Calculated properties

W3MoSi8 [P2/m] by GGA-PBE -> near-Fermi-level density of states (DOS, window half-width ≈ 0.4 eV) 0.125 states/eV per atom
hexagonal Hf3Cu4Ga2 [P-62m, #189] by PET-OMAD-S (machine-learned potential) -> C44 88.93 GPa, VRH Poisson's ratio 0.289, polycrystalline longitudinal sound velocity 4.398 km s⁻¹, polycrystalline transverse sound velocity 2.394 km s⁻¹, θD from the mean sound velocity 320.1 K
YLuO3 [R3c], +0.75% uniaxial strain along [11-20] by PBE0 (remark: doubtful: it includes the strain energy of another functional's geometry) -> strain-induced change in total energy -0.094 meV per atom
trigonal PbBVO5 [P31, #144] by r²SCAN -> calculated band gap on the k-point mesh, which may exceed the true gap (0 if below 0.1 eV) 3.02 eV